DFT results

formula  space group  system  functional  V/N [A^3/atom]
MoCu2Cl6  R-3  biaxially strained by +1.5% in the (0001) plane  rev-vdW-DF2  22.1
Sc4SbTe3  Pmm2  -  r²SCAN+D3(BJ)-ATM  25.4
Zn5Ag  Cmmm  biaxially strained by -1.2% in the (001) plane  DFT (r2SCAN)  14.5
PtHfSr2O6  C2/m  -  hybrid DFT (HSE06)  12.8